DFT results

[DFT-PBEsol] CaTe (space group P6₃/mmc): ρ_calc = 3.606 g/cm^3, mean nearest-neighbour (NN) spacing = 3.086 Å, lattice parameter along the a axis = 5.346 Å, length of lattice vector c = 6.241 Å, average distance from the Ca site to its 4 nearest neighbors = 3.095 Å; vs measured: CaTe (B1, Fm-3m): density 4.33 g/cm³